DFT results

CaYCo2Si [Imm2, #44] by HSE06 hybrid DFT -> DOS near EF (about ±0.2 eV) 0.371 states/eV per atom, shear modulus (VRH average) 32.30 GPa, Young's modulus (Voigt–Reuss–Hill average) 85.41 GPa, Voigt-Reuss-Hill Poisson ratio ν_VRH 0.322, longitudinal wave speed cL in a polycrystal 4.928 km/s, polycrystalline shear wave velocity 2.524 km/s